Computed values

Calculations on a Ga atom (with a share of the trapped electrons; neighbours O at 1.89, 1.90 and 1.95 Å; nearest metal Zn at 2.50 Å; 1.47 Å from the defect) at an O vacancy (charge 0; the missing O was bonded to 1 Ga and 2 Zn; nearest metals Ga at 1.5 Å, Zn at 1.5 Å, Zn at 2.2 Å, Ga at 3.2 Å and Ga at 3.6 Å) in amorphous-phase InGaZnO4 with r2SCAN ΔSCF (remark: not checked against measurements; a learned potential made the glass) yield a core-level Ga 2p binding-energy shift (relative to its element's mean in the defect-free film) of -0.54 eV.
Calculations on a Ga atom (with a share of the trapped electrons; neighbours O at 1.88, 1.96 and 1.99 Å; nearest metal Ga at 2.41 Å; 1.9 Å from the defect) at an O vacancy holding one H (charge -1; as H on metal; the missing O was bonded to 3 Ga; nearest metals Ga at 1.7 Å, Ga at 1.9 Å, Ga at 2.3 Å, Ga at 3.4 Å and Ga at 3.6 Å) in amorphous-phase Ga2O3 with r2SCAN ΔSCF (remark: not checked against measurements; a learned potential made the glass; metals trap two of the electrons, and in HSE06 such forms are almost never as stable as charge +1; without the cell's charged background, about 0.2 eV higher per unit of positive charge) yield a core-level Ga 2p binding-energy shift (relative to its element's mean in the defect-free film) of -0.55 eV.
With LAK ΔSCF on r2SCAN geometries, we obtain for a Ga atom (with a share of the trapped electrons; neighbours O at 1.82, 1.85 and 1.89 Å; nearest metal In at 2.89 Å; 1.63 Å from the defect) at an O vacancy (charge 0; the missing O was bonded to 2 In and 1 Ga; nearest metals Ga at 1.6 Å, In at 1.7 Å, In at 2.2 Å, Zn at 3.8 Å and In at 3.9 Å) in amorphous mixed oxide of indium, gallium and zinc in the atomic proportions 2:1:1 (remark: not checked against measurements; a learned potential made the glass) a core-level Ga 2p binding-energy shift (relative to its element's mean in the defect-free film) of -0.07 eV.
With r2SCAN ΔSCF, we obtain for a Ga atom (with a share of the trapped electrons; neighbours O at 1.90, 1.92 and 1.94 Å; nearest metal Ga at 2.42 Å; 1.83 Å from the defect) at an O vacancy (charge 0; the missing O was bonded to 4 Ga; nearest metals Ga at 1.8 Å, Ga at 2.1 Å, Ga at 2.3 Å, Ga at 2.3 Å and Ga at 3.2 Å) in amorphous InGaO_x (In/Ga = 1/2) (remark: not checked against measurements; a learned potential made the glass) a core-level Ga 2p binding-energy shift (relative to its element's mean in the defect-free film) of -0.08 eV.
Calculations on a Ga atom (with a share of the trapped electrons; neighbours O at 1.90, 1.92 and 1.97 Å; nearest metal Ga at 2.80 Å; 1.55 Å from the defect) at an O vacancy (charge 0; the missing O was bonded to 2 In and 2 Ga; nearest metals Ga at 1.5 Å, Ga at 1.7 Å, In at 2.3 Å, In at 2.4 Å and Ga at 3.4 Å) in amorphous mixed oxide of indium, gallium and zinc in the atomic proportions 4:1:1 with r2SCAN ΔSCF (remark: not checked against measurements; a learned potential made the glass; the structure isn't a minimum in HSE06) yield a core-level Ga 2p binding-energy shift (relative to its element's mean in the defect-free film) of -0.20 eV.